Within r²SCAN+rVV10, K3TeCl (Pnma) is found to have a bulk modulus of 15 GPa. Pt2Si (diplatinum silicide) (I4/mmm) was studied in r²SCAN with the RPA's correction, where its mean energy of a set of vacancies with the RPA's correction equals 1.29 eV. Within r²SCAN, the (130) surface of ZrPtZn (Cmcm) is found to have an adsorption energy of whole H2O in r2SCAN of -1.08 eV. Within r²SCAN, Ta4Cr3 (P6/mmm) is found to have an energy of formation of 0.07 eV per atom. doubly ordered perovskite NaNdMnWO6 was studied in r²SCAN+U, where its energy of formation equals -2.67 eV per atom. The (01-12) surface of L11 PdPt (R-3m) was studied in r²SCAN+rVV10, where its work function equals 5.54 eV. Zr2Zn2Al (Cmmm) was studied in r²SCAN, where its shear modulus equals 70 GPa and its Young's modulus equals 174 GPa. Within HSE, Sc3BO6 (Cmc2_1) is found to have a theoretical band gap of 5.63 eV. Within r²SCAN+rVV10, CuGaSeS (I2_12_12_1) is found to have an electrons' distance to the next band at their edge of 1.28 eV, a holes' least distance to the next band, among the states near their edge of 0.03 eV, a hole mass in the lightest direction of 0.62 mₑ, a hole mass in the heaviest direction of 0.92 mₑ, a distance from the holes' edge to the other spin's of 0.00 eV and a holes' distance to the next band at their edge of 0.08 eV. Mg2HgZn2Se5 (C2) was studied in HSE, where its theoretical least direct gap equals 2.29 eV and its theoretical band gap with spin-orbit coupling equals 2.16 eV. Within r²SCAN, the (023) surface of K2Cu5Te5 (Cmcm) is found to have a surface energy of 0.23 J/m². Ba2SiS4 (barium orthothiosilicate) (P2_1/m) was studied in r²SCAN+rVV10, where its bulk modulus equals 35 GPa. Within DD-RSH-CAM with spin-orbit coupling, SrGa2S4 (strontium gallium sulfide) (Cccm) is found to have a theoretical band gap of 4.70 eV. Experiment gives SrGa2S4 (orthorhombic, Fddd) a band gap of 4.4 eV. Sb4Te5S (Cm) was studied in r²SCAN+rVV10, where its net moment equals 0.00 μB per atom. L12 LaPd3 (Pm-3m) was studied in r²SCAN, where its density equals 10.25 g/cm³, its energy above competing phases equals -60 meV/atom, its cohesive energy equals 4.88 eV/atom and its states at Fermi level equals 0.23 per eV per atom. Within r²SCAN, CoNbO4 (I4_1md) is found to have a net moment of 0.00 μB per atom. Within BEEF-vdW, on RPBE's structures, the (101) surface of L10 NiCu (P4/mmm) is found to have an adsorption energy of COOH by BEEF-vdW of -0.93 eV, an adsorption energy of COOH less that of HCOO by BEEF-vdW of 0.38 eV and an adsorption energy of HCOO by BEEF-vdW of -1.31 eV. Within r²SCAN, Y16Ru15SbO48 (P-1) is found to have an energy of formation of -2.44 eV per atom. Within r²SCAN, Rh5Al2As (Pbam) is found to have an energy of formation of -0.73 eV per atom. Sc3TiO6 (R-3) was studied in r²SCAN+rVV10, where its volume equals 11.6 Å³ per atom. Ta2NbC3 (P-3m1) was studied in r²SCAN, where its density equals 12.17 g/cm³, its energy above competing phases equals 12 meV/atom, its cohesive energy equals 8.21 eV/atom and its states at Fermi level equals 0.32 per eV per atom. Within r²SCAN+rVV10, CsSrCl3 (Pnma) is found to have a net moment of 0.00 μB per atom. Within r²SCAN, CuAu2SbO4 (P1) is found to have a volume of 15.2 Å³ per atom. Ag(C4H6N2S)(NO3) (P-1) was studied in HSE, where its theoretical band gap equals 4.16 eV. La4Ru (Pnma) was studied in r²SCAN+rVV10 (remark: with most of the surface rearranged), where its mean surface energy of the equilibrium shape equals 0.84 J/m², its share of the equilibrium shape on its main form of face equals 27 %, its flatness of the equilibrium shape equals 1.063, its elongation of the equilibrium shape equals 1.16, its sphericity of the equilibrium shape equals 0.95 and its formation energy of a 5 nm particle equals 0.070 eV per atom. Within r²SCAN+U, pyrochlore Lu2Ti2O7 (Fd-3m) is found to have an energy of formation of -3.63 eV per atom. Cu16NbP15N32 (I-4) was studied in HSE, where its net moment equals 0.00 μB per atom. Within HSEsol, BeSnSb2 (I-42d) is found to have a theoretical band gap of 0.51 eV. CoZn13 (C2/m) was studied in r²SCAN, where its bulk modulus equals 103 GPa. Within the study of a defect in HSE06 (with r²SCAN+rVV10's lattice and size correction), Sn on Bi's site in Ca2Bi10O17 (P1) is found to have a defect's donor level by HSE06, below the conduction-band bottom of 0.92 eV, a defect's acceptor level by HSE06, above the valence-band top of 2.66 eV and a defect's deepest level by HSE06, from the nearer band edge of 0.92 eV. BaAg2SnS4 (I222) was studied in a calculation of effective masses (r²SCAN on HSE06's structure, without spin-orbit coupling), where its electron mass in the lightest direction equals 0.23 mₑ, its electron mass in the heaviest direction equals 0.46 mₑ, its density-of-states mass of the electrons equals 0.31 mₑ, its electrons' distance to the next band at their edge equals 1.84 eV, its electrons' least distance to the next band, among the states near their edge equals 1.65 eV and its distance from the electrons' edge to the other spin's equals 0.00 eV. the Cu2CdSiTe3S (010) surface (Cm) was studied in r²SCAN (remark: on (010), next to Cu), where its barrier to splitting adsorbed H2 in r2SCAN equals 0.68 eV, its barrier to splitting gaseous H2 in r2SCAN equals 0.605 eV and its transition-state energy for splitting H2 in r2SCAN equals 0.61 eV.